Simulation summary

- CoSi2 (Fm-3m), Ru on Si's site, rich limits set by the pure elements or spontaneous vacancies, ignoring other compounds: PBEsol on r²SCAN geometries (remark: not checked against measurements) heat of solution of bulk ruthenium at the Co-rich limit 0.14 eV, heat of solution of bulk ruthenium at the Si-rich limit 1.01 eV
- antipolar orthorhombic (Pbca) HfO2, clamped to the polar phase's (111) plane at 0% biaxial strain, in its own lowest orientation: HSE06 on r²SCAN+rVV10 geometries (remark: not checked against measurements) energy relative to the polar orthorhombic Pca2_1 film -14.0 meV per formula unit
- amorphous InGaZnO$_4$, metal atom (of those within 4 Å) whose 1s level changes most at interstitial H (charge +1): HSE06 ΔSCF on r²SCAN geometries (remark: not checked against measurements; a learned potential made the glass; without the cell's charged background, about 0.2 eV higher per unit of positive charge; some sites aren't minima in HSE06; some sites include a lasting rearrangement of the glass) Zn 2p core-level shift (CLS) averaged over 25 Zn sites and referenced to the mean Zn binding energy in the defect-free film 0.12 eV, lowest shift in Zn 2p core-electron binding energy (ΔCEBE) among 25 zinc sites, measured from the zinc mean in the defect-free film -0.46 eV, E$_b$(Zn 2p, highest of 25 Zn sites) − E$_b$(Zn 2p, defect-free film mean) 0.71 eV, Zn 2p BE shift vs. the defect-free film's Zn mean (average of the 16 sites with 4 O as bonded neighbors) 0.12 eV, Zn 2p BE shift vs. the defect-free film's Zn mean (average of the 8 sites with 5 O as bonded neighbors) 0.05 eV
- 7-cation-layer α-Ga$_2$O$_3$(01$\bar{1}$2) slab (corundum, R$\bar{3}$c) in vacuum, indices based on a 5.0 × 5.0 × 13.4 Å unit cell, bare surfaces: r²SCAN+rVV10 (remark: not checked against measurements) σ$_{surf}$ along the 4.99 Å cell vector (tension-positive convention) -0.62 N/m, surface stress component perpendicular to the 4.99 Å axis (positive in tension) 0.69 N/m, shear surface stress along the 4.99 Å cell edge (absolute value) 0.55 N/m
- wz-AlN with a cation-site B concentration of 2.08%, zero stress, one Al$_{47}$BN$_{48}$ special quasirandom structure (SQS): HSE06 hybrid DFT (remark: the same calculation in r2SCAN+rVV10 missed its lab check) ε$_∞$,⊥ 4.15, high-frequency dielectric constant parallel to the c axis 4.32
- calcium cobalt silicide (CaCo$_2$Si$_2$) (I4/mmm, No. 139), (001) single crystal, transport along [100], fully diffuse surface scattering (p = 0): r²SCAN + a Boltzmann size-effect model (remark: not checked against measurements; its bulk resistivity comes from a calculation that missed its lab check) resistivity of a 5 nm wide square wire at 295 K 59.2 micro-ohm cm, resistivity of a 10 nm wide square wire at 295 K 36.2 micro-ohm cm, resistivity of a 20 nm wide square wire at 295 K 24.6 micro-ohm cm
- adsorbed Mg monomer on graphene, non-reacted adsorption configuration: rev-vdW-DF2 (remark: the same calculation in r2SCAN+rVV10 missed its lab check) E$_b$ = E$_{slab}$ + E$_{atom}$ − E$_{slab}$+atom 0.15 eV
- gas-phase reaction Sc(Me-amd)Cp2 → Sc(CH3NC(CH3)NCH2)Cp2 + H, Me-amd: N,N'-dimethylacetamidinate: ωB97M(2)//PBE0-D3(BJ) (remark: not checked against measurements) heat of reaction, ΔH, at 298 K 360.7 kJ/mol
- P-for-B substitution in a suspended h-BN monolayer: rev-vdW-DF2 (remark: depends on the cell's size; not checked against measurements) formation energy when neutral (from black P and α-B) 2.95 eV
- VF$_5$ (vanadium(V) fluoride) (Pnma, No. 62): rev-vdW-DF2 (remark: has imaginary modes; on a k-mesh that can miss the band edges) calculated band gap E$_g$ 2.8 eV
- (110) surface of molybdenum with a 2×1 superstructure of oxygen in threefold hollows at half-monolayer coverage, surface O atom (bonded to 3 Mo, and to Si of the adsorbate; 0.3 Å above the adsorbate-free surface's top heavy atom) beside reacted SiHCl3 (split into Cl2HSi (on O) and Cl (on Mo)), areal coverage of 0.89 per square nanometer: PBEsol ΔSCF on r²SCAN+rVV10 geometries (remark: its lab check passed, but had no case like this; other products may be lower) oxygen 1s electron binding energy below the Fermi level after calibration against a single experimental peak 532.05 eV
- amorphous indium gallium zinc oxide with an atomic ratio of In:Ga:Zn = 2:2:1, O atom (bonded to 2 In and 1 Ga; 3.73 Å from the defect) at interstitial H (charge -1; as H on metal; nearest metals In at 1.8 Å, In at 2.0 Å, Ga at 2.8 Å, In at 3.1 Å and Zn at 3.2 Å): LAK on r²SCAN geometries (remark: such values missed their lab check; a learned potential made the glass; usually not the lowest form at this charge) C_Q(¹⁷O) 3.90 MHz